{"formula": "InGa3NAs3", "sg": "Pm, no. 6", "case": "neutral vacant Ga site (next to 4 As), 32-atom cell", "xc": "r2SCAN", "mean outward shift of the defect site's first shell of neighbours [Å]": -0.577, "largest shift of a host atom [Å]": 2.122}
{"formula": "Sr2Rh4Ga3Sn", "sg": "P-4m2, no. 115", "case": "neutral Sn on the Rh site (site 1 of 3), 30-atom cell", "xc": "r2SCAN", "mean outward shift of the defect site's first shell of neighbours [Å]": 0.201, "largest shift of a host atom [Å]": 0.224}
{"formula": "Y5SnTe4", "sg": "I4/m, no. 87", "case": "neutral Y on the Te site, 30-atom cell", "xc": "r2SCAN", "mean outward shift of the defect site's first shell of neighbours [Å]": -0.019, "largest shift of a host atom [Å]": 0.883}
{"formula": "MgHgZnS3", "sg": "P3m1, no. 156", "case": "neutral vacant Zn site (site 2 of 2), 48-atom cell", "xc": "r2SCAN", "mean outward shift of the defect site's first shell of neighbours [Å]": 0.046, "largest shift of a host atom [Å]": 0.115}
{"formula": "ordered Hf0.5Zr0.25Ti0.25Si2", "sg": "C222, no. 21", "case": "neutral Zr on the Hf site, 24-atom cell", "xc": "r2SCAN", "mean outward shift of the defect site's first shell of neighbours [Å]": 0.010, "largest shift of a host atom [Å]": 0.012}
{"formula": "YHBrI", "sg": "R3m, no. 160", "case": "neutral vacant H site, 28-atom cell", "xc": "r2SCAN+D3(BJ)", "mean outward shift of the defect site's first shell of neighbours [Å]": 0.067, "largest shift of a host atom [Å]": 0.068}
{"formula": "ordered PtSSe0.75Te0.25", "sg": "P3m1, no. 156", "case": "neutral vacant S site (site 4 of 4), 36-atom cell", "xc": "r2SCAN+rVV10", "mean outward shift of the defect site's first shell of neighbours [Å]": 0.002, "largest shift of a host atom [Å]": 0.098}
{"formula": "Fe4PdNi5", "sg": "Pmmm", "case": "neutral Ni vacancy (site 2 of 3), 40-atom cell", "xc": "r2SCAN", "mean outward shift of the defect site's first shell of neighbours [Å]": -0.020, "largest shift of a host atom [Å]": 0.051}
{"formula": "Y2PdGe2", "sg": "P4/mbm, no. 127", "case": "neutral vacant Y site, 30-atom cell", "xc": "r2SCAN", "mean outward shift of the defect site's first shell of neighbours [Å]": -0.018, "largest shift of a host atom [Å]": 0.140}
{"formula": "Ca2Ir4Ga3Sn", "sg": "P-4m2", "case": "neutral Ca-on-Ga antisite (4-fold site), 30-atom cell", "xc": "r2SCAN", "mean outward shift of the defect site's first shell of neighbours [Å]": 0.212, "largest shift of a host atom [Å]": 0.226}
{"formula": "Mo10Si5P", "sg": "C2, no. 5", "case": "neutral Si on the Mo site (6-fold site), 32-atom cell", "xc": "r2SCAN", "mean outward shift of the defect site's first shell of neighbours [Å]": -0.043, "largest shift of a host atom [Å]": 0.119}
{"formula": "Y4Au3Zn", "sg": "P4/mmm", "case": "neutral Au-on-Zn antisite, 32-atom cell", "xc": "r2SCAN", "mean outward shift of the defect site's first shell of neighbours [Å]": -0.002, "largest shift of a host atom [Å]": 0.129}
{"formula": "LaYO3", "sg": "P3m1, no. 156", "case": "neutral vacant La site, 30-atom cell", "xc": "r2SCAN", "mean outward shift of the defect site's first shell of neighbours [Å]": 0.312, "largest shift of a host atom [Å]": 0.644}
{"formula": "VMo2TaS8", "sg": "P-6m2, no. 187", "case": "neutral Ta on the Mo site, 36-atom cell", "xc": "rVV10", "mean outward shift of the defect site's first shell of neighbours [Å]": 0.029, "largest shift of a host atom [Å]": 0.031}
{"formula": "CaRhGa3", "sg": "I4mm, no. 107", "case": "neutral Ga on the Rh site, 25-atom cell", "xc": "r2SCAN", "mean outward shift of the defect site's first shell of neighbours [Å]": 0.056, "largest shift of a host atom [Å]": 0.185}
{"formula": "Mo2RhNi", "sg": "Pmmm, no. 47", "case": "neutral Ni on the Mo site, 32-atom cell", "xc": "r2SCAN", "mean outward shift of the defect site's first shell of neighbours [Å]": -0.029, "largest shift of a host atom [Å]": 0.046}
{"formula": "ordered Sn0.5Si1.5GeC", "sg": "Fmm2, no. 42", "case": "neutral Ge on the Sn site, 32-atom cell", "xc": "r2SCAN", "mean outward shift of the defect site's first shell of neighbours [Å]": -0.073, "largest shift of a host atom [Å]": 0.354}
{"formula": "ordered Hg0.5Cd0.5Se0.5Te0.5", "sg": "R3m, no. 160", "case": "neutral Te on the Hg site, 28-atom cell", "xc": "PBEsol", "mean outward shift of the defect site's first shell of neighbours [Å]": 0.098, "largest shift of a host atom [Å]": 0.198}
{"formula": "Zn7Se6Te", "sg": "Imm2, no. 44", "case": "neutral vacant Zn site (site 4 of 4), 28-atom cell", "xc": "r2SCAN", "mean outward shift of the defect site's first shell of neighbours [Å]": -0.077, "largest shift of a host atom [Å]": 0.150}
{"formula": "RhPtPdSn", "sg": "Pmmm, no. 47", "case": "neutral vacant Pt site, 32-atom cell", "xc": "r2SCAN", "mean outward shift of the defect site's first shell of neighbours [Å]": -0.040, "largest shift of a host atom [Å]": 0.089}
{"formula": "BaPt4In", "sg": "F-43m", "case": "neutral Ba vacancy, 24-atom cell", "xc": "r2SCAN", "mean outward shift of the defect site's first shell of neighbours [Å]": -0.247, "largest shift of a host atom [Å]": 0.900}
{"formula": "β-LiPb", "sg": "Pm-3m", "case": "neutral Pb-on-Li antisite, 32-atom cell", "xc": "r2SCAN", "mean outward shift of the defect site's first shell of neighbours [Å]": 0.155, "largest shift of a host atom [Å]": 0.155}
{"formula": "Fe7Ir", "sg": "I4/mmm, no. 139", "case": "neutral vacant Fe site (site 3 of 3), 32-atom cell", "xc": "r2SCAN", "mean outward shift of the defect site's first shell of neighbours [Å]": -0.047, "largest shift of a host atom [Å]": 0.140}
{"formula": "Cd2Zn4S3Se3", "sg": "Pm, no. 6", "case": "neutral vacant S site (site 2 of 3), 24-atom cell", "xc": "r2SCAN", "mean outward shift of the defect site's first shell of neighbours [Å]": -0.125, "largest shift of a host atom [Å]": 1.128}